DFT results

At the HSE06 on r2SCAN geometries level, an O atom (neighbours Ga at 1.83 Å (which has 4 O), Zn at 2.05 Å (5 O), Zn at 2.20 Å (5 O), In at 2.27 Å (6 O); 3.55 Å from the defect) at an O vacancy (charge +2; the missing O was bonded to 1 In, 2 Ga and 1 Zn; nearest metals In at 2.4 Å, Ga at 2.5 Å, Zn at 2.5 Å, Ga at 2.7 Å and Ga at 3.3 Å) in amorphous InGaZnO4 of low density (5.53 g/cm³) (remark: such values missed their lab check; a learned potential made the glass) shows a C_Q (e²qQ/h) of ¹⁷O of -3.63 MHz and an asymmetry ηQ of the quadrupole coupling tensor of 0.32. At the r2SCAN meta-GGA level, an O atom (bonded to 2 In and 1 Ga; 2.68 Å from the defect) at an O vacancy (charge 0; the missing O was bonded to 1 In, 1 Ga and 2 Zn; nearest metals In at 1.5 Å, Ga at 1.8 Å, Zn at 1.8 Å, Zn at 2.8 Å and Ga at 3.7 Å) in amorphous In-Ga-Zn-O (In:Ga:Zn = 2:1:1) (remark: such values missed their lab check; a learned potential made the glass) shows a C_Q (e²qQ/h) of ¹⁷O of 4.06 MHz and an asymmetry ηQ of the quadrupole coupling tensor of 0.67. According to HSE06 on r2SCAN geometries, an O atom (bonded to 1 In and 3 Zn; 3.36 Å from the defect) at an O vacancy (charge +2; the missing O was bonded to 3 In and 1 Zn; nearest metals Zn at 2.1 Å, In at 2.2 Å, In at 2.5 Å, In at 2.7 Å and Zn at 3.4 Å) in amorphous ternary oxide containing indium and zinc in a mole ratio of 1 to 1 (remark: such values missed their lab check; a learned potential made the glass) has a C_Q (e²qQ/h) of ¹⁷O of 2.95 MHz.